DFT results

dimerized Si0.5Ge0.5(100) (2×1) with one H adsorbed on every dimer atom, recoil ejection of Si from the surface, kick along the outward normal to the Si atom, which has 3 Si-Ge and 1 Si-Si bonds to the surface and lies 2.69 Å below the highest atom, 1.22 nm² cell at 0 K, one trajectory after a recoil of 11.6 eV by r2SCAN molecular dynamics → change in potential energy ΔU at t = 56.05 fs 7.35 eV, change in potential energy ΔU at t = 68.57 fs 8.15 eV, change in potential energy ΔU at t = 81.77 fs 8.72 eV, change in potential energy ΔU at t = 99.37 fs 9.24 eV, change in potential energy ΔU at t = 119.17 fs 9.62 eV, change in potential energy ΔU at t = 145.57 fs 9.88 eV
OH-terminated α-cristobalite SiO2(101) bearing 4.9 single Si–OH groups per square nanometer, C atom (in CH3AlClO3; bonded to 2 H, O and Al) of the adsorbed product of the step O-AlMeCl* + O3 → O-AlCl(CH2-OOOH)* (earlier: AlMe2Cl monomer binds at O-H and loses Me as CH4), coverage = 0.61/nm2 by PBEsol ΔSCF on r2SCAN+rVV10 geometries (remark: not checked against measurements; the product may have lower forms) → C 1s CLS (reference: C bonded to 3 H and Al in AlMe2Cl gas) 1.11 eV
single Rh adatom on Si(100)-(2×1):H (1 H per Si dimer atom) by rev-vdW-DF2 (remark: the same calculation in r2SCAN+rVV10 missed its lab check on metal adatoms; the adatom is metastable, as it's lower once it enters or rearranges the surface; it lies within the top layers, so is no ordinary adatom) → E_b of the adatom relative to the free atom (negative = bound) -4.853 eV
ferroelectric orthorhombic HfO2, substitutional Zr on the Hf site adjacent to substitutional C on the O site, charge -1, spin 1/2, on the O site with 4 Hf at a mean 2.18 Å, about C1 symmetry, nucleus: Hf with 7 O at 2.04 to 2.25 Å, 4.22 Å from the atom with the most spin by r2SCAN on HSE06 geometries (remark: this charge is never the stable one; the electron may be partly the host's own) → Voronoi spin population of the atom 0.005 electrons
Ir substituting for one Ni atom at a depth of 5.0 Å in Ni/Si-terminated NiSi(010), crystal axes b, a, c in order of increasing length by rev-vdW-DF2 (remark: this method missed its lab check on pure metals) → Ir_Ni defect formation energy (μ_Ir from solid Ir, μ_Ni from ferromagnetic bulk Ni) -0.27 eV
reaction Si2Cl6* → 2 SiCl3* on Co/Si-terminated CoSi(100) precovered with 2.6 acac per nm², 1.56 nm² cell, acac: acetylacetonate by rev-vdW-DF2 (remark: this method missed its lab check on clean surfaces' barriers; a lower path, on which other bonds change too, may exist) → forward barrier E_a,fwd, referenced to the adsorbed reactant 2.24 eV, E_TS − E(gas-phase reactant) 1.71 eV
unfunctionalized ZrN(100), ordered monolayer of the thiol C4H10S (R-SH → RS* + ½ H2, R = butyl), 3.18 molecules per square nanometre, with 1 in the computational cell by rev-vdW-DF2 (remark: this kind of calculation missed its lab check) → height of the monolayer's topmost atom above that of the uncoated surface, excluding hydrogen atoms 4.6 Å
gaseous ZrCl3(NiPr2)⁻, doublet, anion of: trichloro(diisopropylamido)zirconium by ωB97X-D3(BJ) → max. bond angle Cl-Zr-N 126 degrees
hexagonal La2O3 (space group P-3m1), O self-interstitial adjacent to substitutional Zr on the La site, q = 0, S = 1/2, approximate Cs symmetry by DD-PBE0 on HSE06 geometries (remark: this charge is never the stable one) → net unpaired spin on all lanthanum atoms combined -0.01 electrons, net unpaired spin on all oxygen atoms combined 1.00 electrons, net unpaired spin on all zirconium atoms combined 0.00 electrons
Cu (space group Fm-3m), periodically ordered alloy containing 1 Mn_Cu per 16 Cu lattice sites, charge-neutral Cu15Mn supercell (Im-3m) under uniaxial tensile stress along [110] by DFT (r2SCAN) → strain perpendicular to both the pulling direction and [001] at 1% axial extension 0.2 %, strain perpendicular to both the pulling direction and [001] at 2.5% axial extension 0.4 %, strain perpendicular to both the pulling direction and [001] at 5% axial extension 1.0 %, strain perpendicular to both the pulling direction and [001] at 6.2% axial extension 1.3 %, strain perpendicular to both the pulling direction and [001] at 6.9% axial extension 1.6 %, strain perpendicular to both the pulling direction and [001] at 7.5% axial extension 1.8 %
pristine Ir(111) slab, band of the antisymmetric deformation of CH3 bonded to N (mixed with the umbrella of CH3 bonded to N; the lower in wavenumber of 2 such; one mode per cell) at the reacting site after the step Ti(NMe2)4 → Ti(NMe2)3* + NMe2*, slab model with a cell area of 1.0 nm² by r2SCAN+rVV10 (remark: not checked against measurements; the product may have lower forms) → infrared intensity I_⊥ (per cell, field perpendicular to the surface plane) 0.0 km/mol
cubic Mo (space group Im-3m), substitutional Mn, supercell with 108 lattice sites by DFT (r2SCAN) → partial charge on manganese from Bader analysis 0.26 e, minimum Mn-Mo distance 2.75 Å, Mn off-site displacement 0.00 Å, number of nearest neighbors of the Mn atom 8, defect relaxation volume -1.6 Å^3, isotropic part of the elastic dipole tensor -2.8 eV